formula  system  theory  remark  result
loss of a C atom from CH<sub>3</sub>C* to the Al/Co-terminated CoAl(110) surface, leaving CH<sub>3</sub>* + C*  -  r²SCAN+rVV10//rev-vdW-DF2  not checked against measurements; the slab's lower magnetic state isn't used  reaction energy E<sub>rxn</sub>, non-interacting separate adsorbates 0.48 eV
gas-phase reaction MoO2F2 → MoO2F + F  -  CCSD(T)//PBE0-D3(BJ)  -  bond-breaking enthalpy at 298 K 537.7 kJ/mol
elementary step CH<sub>3</sub>C(O)<sub>2</sub>CHC(CH<sub>3</sub>)O* + * → CH<sub>3</sub>C(O)<sub>2</sub>CHC(CH<sub>2</sub>)O* + H* on Mo(111)  -  optB88-vdW//rev-vdW-DF2  not checked against measurements  reaction energy E<sub>rxn</sub>, non-interacting separate adsorbates -0.36 eV
atomic F overlayer on the Al-Rh co-terminated (110) face of RhAl  1.01 nm² cell  rev-vdW-DF2  not checked against measurements; the surface itself rearranges; at best metastable in rev-vdW-DF2; may be far too high, as forms that rebuild the surface were set aside  integral formation energy per adsorbate at 13.8 nm⁻², referred to gaseous F<sub>2</sub> -3.52 eV; integral formation energy per adsorbate at 15.8 nm⁻², referred to gaseous F<sub>2</sub> -3.43 eV
the gas-phase dissociative ionization e⁻ + MoCl3(OtBu) → MoCl2(OtBu)⁺ + Cl + 2 e⁻  -  PBE0-D3(BJ)//ωB97X-D3(BJ)  not checked against measurements  reaction threshold energy from thermochemistry at 0 K 11.06 eV
C<sub>2</sub>H<sub>5</sub>_ad → C<sub>2</sub>H<sub>4</sub>_ad + H_ad on δ-Ni<sub>2</sub>Si (100) (Ni-terminated, axes b < a < c)  -  optB88-vdW//rev-vdW-DF2  the same calculation in rev-vdW-DF2 missed its lab check  forward activation barrier from the adsorbed reactant 0.35 eV
surface reaction NiCl<sub>2</sub>(ads) + SiI<sub>3</sub>(ads) → NiCl(ads) + SiClI<sub>3</sub>(ads) on Ni/Si-terminated NiSi(111)  -  harmonic transition-state theory on r²SCAN+rVV10//rev-vdW-DF2  the same calculation in rev-vdW-DF2 missed its lab check on barriers; further bonds break past the saddle  base-10 logarithm of the per-site forward rate constant in s⁻¹ at 200 °C and unit coverages 0.7; base-10 logarithm of the per-site forward rate constant in s⁻¹ at 300 °C and unit coverages 2.9; base-10 logarithm of the per-site forward rate constant in s⁻¹ at 400 °C and unit coverages 4.4
Cu2O(100) with 5.6 bridging OH per nm² (a model of copper's native oxide)  reaction C3H9OSi* + H2O → C3H10OSi + OH* at a full inhibitor layer of (dimethylamino)trimethylsilane (bound by SiMe3(NMe2) + H* → SiC3H9* + C2H7N; 2.8 per nm²), 1.43 nm² cell, gas at 10 Pa  transition-state theory on r²SCAN+rVV10  this method missed its lab check on layers' densities and losses; no saddle was found  log10 of the site-normalized net reaction rate in s⁻¹ at 150 °C, with competing channels neglected -2.7; log10 of the site-normalized net reaction rate in s⁻¹ at 250 °C, with competing channels neglected -1.8; log10 of the site-normalized net reaction rate in s⁻¹ at 350 °C, with competing channels neglected -1.2; log10 of the site-normalized net reaction rate in s⁻¹ at 450 °C, with competing channels neglected -0.7